DFT results

Calculations on Sn2Sb3Te2 (R-3m) with DFT (r2SCAN) yield an E_form of 0.00 eV/atom.
Calculations on TaTiBaKO6 (R3m) with DFT (r2SCAN) yield an E_form of -3.16 eV/atom.
With r2SCAN+rVV10, we obtain for TcSb (Pnma) an E_form of 0.05 eV/atom.
Calculations on PtKB (Cmce) with DFT (r2SCAN) yield an E_form of -0.31 eV/atom.